2H-tungsten(IV) selenide, based on the r²SCAN-rVV10 crystal structure / CAM-B3LYP / calculated E<sub>g</sub>: 3.9 eV; vs lab value: band gap = 1.2 eV (2H, bulk, indirect)
alpha-silver orthovanadate / PBE0 / calculated E<sub>g</sub>: 3.1 eV
CsLaP<sub>4</sub>O<sub>12</sub> (space group P2<sub>1</sub>) / HSE06 hybrid DFT / calculated E<sub>g</sub>: 7.1 eV
spinel ZFO, structure from r2SCAN with a Hubbard U correction / HSE06 hybrid DFT / calculated E<sub>g</sub>: 2.8 eV; vs lab value: optical gap = 1.9 eV (spinel, bulk)
manganese aluminum oxide spinel / BEEF-vdW / calculated E<sub>g</sub>: 2.6 eV
perovskite YbFO / PBE0 / calculated E<sub>g</sub>: 4.4 eV; vs lab value: optical gap = 2.1 eV (orthorhombic)
Cs<sub>2</sub>In<sub>2</sub>(Te<sub>4</sub>O<sub>10</sub>)(TeO<sub>3</sub>)<sub>2</sub> (space group P-1) / HSE06, corrected for spin-orbit coupling / calculated E<sub>g</sub>: 4.4 eV
cubic calcium titanium oxide / r2SCAN0 / calculated E<sub>g</sub>: 4.5 eV; vs lab value: CaTiO3 (Pnma): band gap = 3.5 eV (powder)